Calculated properties

CSi3 in #187, ε_biax = +0.75% in the (0001) plane; PET-OMat-S (machine-learned potential); ΔE vs. the undeformed cell: 0.388 meV per atom; average in-plane normal stress (+ tensile, − compressive): 0.616 GPa
rock-salt InSe in Fm-3m, +2.25% biaxial strain in the (001) plane; r2SCAN meta-GGA (remark: doubtful: the k-mesh, or the interpolation on it, may be too coarse); ΔE vs. the undeformed cell: 4.481 meV per atom; average in-plane normal stress (+ tensile, − compressive): 1.076 GPa
hexagonal InGaO3 in P63/mmc, -0.75% uniaxial strain along [11-20]; r2SCAN meta-GGA; ΔE vs. the undeformed cell: 0.395 meV per atom; stress along the uniaxial loading direction (positive for tension): -1.472 GPa
Na2TiTeO6 in #146, ε_biax = -2.4% in the (0001) plane; MACE-MPA-0 (machine-learned potential); ΔE vs. the undeformed cell: 12.54 meV per atom; average in-plane normal stress (+ tensile, − compressive): -6.638 GPa
HfZrS2Se2 in Cm, +1% uniaxial strain along [010]; r2SCAN+D3(BJ); ΔE vs. the undeformed cell: 0.935 meV per atom; stress along the uniaxial loading direction (positive for tension): 1.244 GPa
indium gallium aluminum arsenide InGaAlAs3 in #156, uniaxially strained by +1.5% along [0001]; PBEsol+D3(BJ); ΔE vs. the undeformed cell: 1.921 meV per atom; stress along the uniaxial loading direction (positive for tension): 1.775 GPa
β-gallium(II) sulfide in #194, uniaxially strained by -2.25% along [0001]; DFT-LDA; ΔE vs. the undeformed cell: 1.408 meV per atom; stress along the uniaxial loading direction (positive for tension): -0.790 GPa
magnesium lead tin sulfide MgPb3SnS5 in #160, uniaxially strained by -1.2% along [0001]; DFT-LDA; ΔE vs. the undeformed cell: 0.673 meV per atom; stress along the uniaxial loading direction (positive for tension): -0.794 GPa
3C-SiC in F-43m, +3% biaxial strain in the (111) plane; DFT (PBEsol); ΔE vs. the undeformed cell: 32.10 meV per atom; average in-plane normal stress (+ tensile, − compressive): 15.63 GPa
MnP-type nickel monosilicide, uniaxially strained by -3% along [001]; PET-OMAD-S (machine-learned potential); ΔE vs. the undeformed cell: 3.160 meV per atom; stress along the uniaxial loading direction (positive for tension): -2.834 GPa
intermetallic NiCu4 in #87, ε_biax = +2.4% in the (001) plane; EAM (force field); ΔE vs. the undeformed cell: 4.963 meV per atom; average in-plane normal stress (+ tensile, − compressive): 2.575 GPa
hexagonal lanthanum oxide, [1-100]–[0001] shear strain: +3.6%; PET-MAD-S 1.6 (machine-learned potential); ΔE vs. the undeformed cell: 3.432 meV per atom; τ: 1.923 GPa